First-principles data

Compound & Symmetry & Theory & Ordinary refractive index at 589 nm & Refractive index for 589 nm light polarised parallel to the c-axis \\
\hline
CsLiS & P4/nmm & r2SCAN+rVV10 shifted to the HSE06 gap & 2.06 & 2.05 \\